Task: estimate the r2SCAN+rVV10 result for CsPbPaS4 (space group Imma).
Answer: formation energy -1.41 eV per atom

Q: What does r2SCAN give for langasite-type barium niobium gallium silicate?
A: The formation energy is -2.88 eV per atom.

Q: What does r2SCAN give for chromium selenide (Cr7Se8) (space group C2/m, monoclinic)?
A: The formation energy is -0.76 eV per atom.

Q: What does r2SCAN give for the Hf-V-Mn compound HfV2Mn3 (space group P4/mmm, tetragonal)?
A: The formation energy is -0.16 eV per atom.

Q: What does r2SCAN+rVV10 give for calcium tin telluride (Ca5SnTe6) (space group C2/m, monoclinic)?
A: The formation energy is -1.63 eV per atom.

Task: estimate the r2SCAN result for the Y-Zn-In-Al compound Y4Zn2InAl (space group R-3m, rhombohedral).
Answer: formation energy -0.47 eV per atom

Q: What does r2SCAN+U give for divanadium trisulfate (space group C2/c, monoclinic)?
A: The formation energy is -1.80 eV per atom.

Task: estimate the r2SCAN+rVV10 result for elpasolite Cs2NaTbBr6.
Answer: formation energy -2.10 eV per atom